PtTa2Te6 (C2/m) was studied in rVV10, where its formation energy per atom equals -0.25 eV atom⁻¹.

Within PBEsol+U, Ca_Ti in ramsdellite titanium dioxide (Pnma) (25% Ca doping) is found to have a total magnetic moment per cell of 2 μ_B and a maximum atom-resolved spin moment of 0.843 μ_B.

rhombohedral HfTeH2 (R3m) was studied in DFT-r2SCAN, where its electron band mass equals 0.29 m_e.

Within PET-OMAD-S (machine-learned potential), orthorhombic Hf5ScAu8 (Amm2) is found to have an arithmetic mean of the Voigt and Reuss shear moduli of 56.90 GPa, an aggregate Young's modulus Y (VRH) of 150.7 GPa, a highest Γ-point phonon frequency of the simulation cell of 233.8 cm-1, an E_mix (ref. Sc3Au4 and Hf3Au4, both I4/mmm) of 19.23 meV per atom, a ν (Hill average) of 0.325 and a v_L (polycrystal) of 3.683 km/s.

tetragonal Al2TeSe4(100) (I4/m) (d_slab = 11.2 Å) was studied in HSEsol, where its calculated E_g^dir equals 2.039 eV.

C_N⁰ in triclinic HgZnC4N4S4 (P1) (28-atom cell, chemical potentials of the pure elements) was studied in DFT (LDA) (remark: doubtful: it includes the strain energy of another functional's geometry), where its formation energy E_f equals 4.23 eV.

Co_Sn⁰ in tetragonal Fe2CoSnN (P4/mmm) (30-atom supercell) was studied in PBEsol+DMFT, where its max. long-lived d moment (PM state) equals 1.599 μ_B and its largest equal-time local magnetic moment of any d shell equals 2.123 μ_B.

Within WC, Va_La⁰ in tetragonal LaZnAl2Si (I4mm) (25-atom cell, chemical potentials of the pure elements) (remark: doubtful: it includes the strain energy of another functional's geometry) is found to have a formation energy E_f of 3.62 eV.

Within vdW-DF-C09, orthorhombic Ba3SiI2 (Fddd) is found to have a calculated max. energy gap near E_F of 0.542 eV and a calculated energy gap between occupied and unoccupied states of 0.542 eV.

Va_W⁰ (site 1 of 2) in orthorhombic TaW3S8 (Imm2) (24-atom supercell) was studied in optB88-vdW, where its density of states within about 0.4 eV of the Fermi energy equals 0.384 states/eV per atom.

A neutral Ge vacancy (site 3 of 7) in SnGe7Se7Te (Pm) (32-atom cell, from the pure elements) was studied in DFT (LDA) (remark: doubtful: the cells may differ in a second way, such as a distortion that only some of them made, so their differences needn't come from the stated change), where its formation energy E_f equals 0.61 eV.

Within DFT-PBEsol, B1 americium phosphide(001) (d_slab = 8.4 Å) (remark: doubtful) is found to have a density of states within about 0.2 eV of the Fermi energy of 1.419 states/eV per atom.

A 2D sheet of rhombohedral Li2TeI6 (R-3) (1 monolayer) was studied in HSE12s, where its VBM depth below vacuum equals 6.95 eV.

A (001)-oriented film of MgZrN2 (thickness ≈ 11 Å, indexed as {11-20} in the underlying hexagonal cell) was studied in DFT-PBEsol, where its VBM depth below vacuum equals 3.69 eV.

Within DFT-PBEsol, Sr4ZnCdO6 (C2/m) (remark: doubtful) is found to have a hole effective mass (harmonic mean over directions) of 1.572 m_e.

Bi substituting for S (site 1 of 4) in 8H-ZnS (P63mc) (1 in 32) was studied in DFT-r2SCAN, where its substitution energy equals 3.97 eV.

orthorhombic Hf4Zr2C3N3 (Pmm2) was studied in DFT-HSE06, where its density of states within about 0.4 eV of the Fermi energy equals 0.208 states/eV per atom.

Zr_Li⁰ (site 2 of 2) in monoclinic Rb2Li2ZrTe4 (C2) (36-atom cell, chemical potentials of the pure elements) was studied in DFT-HSE06, where its formation energy E_f equals 1.33 eV.

WSnS3Se (Imm2) was studied in DFT-HSE06, where its calculated electronic band gap equals 0.00 eV.

Within optB86b-vdW, the (100) surface of Hf2In5 (P4/mbm) (15.3 Å film) is found to have a work function Φ of 3.96 eV.

Within DD-r²SCANH, triclinic Rb2AgTaS4 (P-1) is found to have a calculated max. energy gap near E_F of 4.642 eV and a calculated energy gap between occupied and unoccupied states of 4.642 eV.

Within PET-MAD-S 1.6 (machine-learned potential), orthorhombic Hf4RhPd(010) (Cmmm) (d_slab = 10.5 Å) is found to have a specific surface energy of 2.68 J/m².

A (100)-oriented surface of tetragonal hafnium germanate (HfGeO4) (P-42_1m) (d_slab = 6.9 Å) was studied in MACE-MPA-0 (machine-learned potential), where its specific surface energy equals 0.90 J/m².

rhombohedral Ba2SeTe(11-20) (R-3m) (d_slab = 19.0 Å) was studied in DFT-HSE06, where its calculated electronic band gap equals 2.22 eV.